Compound & Case & Functional & Remark & Result \\
\hline
amorphous-phase InGaZnO4 & In atom (bonded to 5 O; 3.18 Å from the defect) at an O vacancy holding one H (charge -1; as H on metal; the missing O was bonded to 1 In, 1 Ga and 1 Zn; nearest metals In at 1.8 Å, Zn at 1.9 Å, Ga at 2.1 Å, In at 2.7 Å and In at 3.5 Å) & HSE06 on r2SCAN geometries & such values missed their lab check, which had only other elements; a learned potential made the glass; it may ionize in a larger cell; metals trap two of the electrons, and in HSE06 such forms are almost never as stable as charge +1 & C_Q(¹¹⁵In) -164 MHz \\
amorphous In2O3 & In atom (bonded to 6 O at 2.09 to 2.29 Å), defect-free, quenched sample 3 & r2SCAN with semicore states & such values missed their lab check, which had only other elements; a learned potential made the glass & C_Q(¹¹⁵In) -295 MHz \\
amorphous In-Ga oxide (In:Ga = 3:1) & In atom (neighbours O at 2.15, 2.18, 2.23, 2.24, 2.27 and 2.36 Å; nearest metal Ga at 3.22 Å; 2.99 Å from the defect) at interstitial H (charge +1; as a hydroxyl; nearest metals In at 2.6 Å, In at 2.7 Å, In at 2.8 Å, In at 2.9 Å and In at 3.0 Å) & HSE06 on r2SCAN geometries & such values missed their lab check, which had only other elements; a learned potential made the glass; includes a lasting rearrangement of the glass & C_Q(¹¹⁵In) 225 MHz; quadrupolar asymmetry parameter ηQ 0.28 \\
a-In–Ga–Zn–O with cation ratio In:Ga:Zn = 3:1:2 & In atom (bonded to 4 O and 1 H; to 5 O without the defect; 2.02 Å from the defect) at an O vacancy holding one H (charge +1; as H on metal; the missing O was bonded to 3 In and 1 Zn; nearest metals Zn at 1.8 Å, In at 2.1 Å, In at 2.5 Å, In at 2.6 Å and Zn at 3.6 Å) & r2SCAN meta-GGA & such values missed their lab check, which had only other elements; a learned potential made the glass & C_Q(¹¹⁵In) 141 MHz; quadrupolar asymmetry parameter ηQ 0.68 \\